First-principles data

With harmonic transition-state theory on RPBE//rev-vdW-DF2, we obtain for the reaction cyclo[C(CHCH2)CHCHCHCH]* → cyclo[C(CHCH)CHCHCHCH]* + H* on Ru(10-11) a 200 °C forward rate constant, log10(k/s⁻¹) of 9.3, a 300 °C forward rate constant, log10(k/s⁻¹) of 10.0, a 400 °C forward rate constant, log10(k/s⁻¹) of 10.5 and a base-10 logarithm of the per-site reverse rate constant in s⁻¹ at 300 °C and unit coverages of 7.1.

With harmonic transition-state theory on rev-vdW-DF2, we obtain for AlHBr(a) → AlH(a) + Br(a) on the Mo(110) facet (remark: this method missed its lab check on barriers; a bond is so stretched that an adsorbate may be little more than its pieces; no saddle, as the path falls straight to the products) a 200 °C forward rate constant, log10(k/s⁻¹) of 13.0, a 300 °C forward rate constant, log10(k/s⁻¹) of 13.1 and a 400 °C forward rate constant, log10(k/s⁻¹) of 13.0.